compound & space group & case & theory & result \\
\hline
Sn4SbP2 & R-3m & - & optB88-vdW & density of states within about 0.2 eV of the Fermi energy 0.357 states/eV per atom \\
silicon disulfide & No. 15 & - & PET-OMat-S+D3(BJ) (machine-learned potential) & bulk elastic modulus 18 GPa \\
(010) LaO₂ surface & No. 2 & 12.7 Å thick layer & r2SCAN & density of states within about 0.2 eV of the Fermi energy 0.641 states/eV per atom \\
Cs₂CaCdI₆ & No. 164 & - & HSE06 & mean atomic volume 46.4 Å^3/atom \\
Ti2NbMoC4 & R-3m & (11-20) surface, 4.6 Å film & PBEsol & γ_surf 3.56 J m-2 \\
La2SnSe5 & Pbam & - & PBEsol & lowest zone-center optical phonon frequency (negative if imaginary) 50.36 1/cm \\
ZrTa₃Ir₄Si₄ & No. 6 & neutral iridium vacancy defect (Vac_Ir) (site 3 of 4), calculated in a cell of 24 atoms & vdW-DF3-opt1 & density of states within about 0.4 eV of the Fermi energy 0.450 states/eV per atom \\
V₈In & No. 12 & - & r2SCAN & density of states within about 0.4 eV of the Fermi energy 1.184 states/eV per atom \\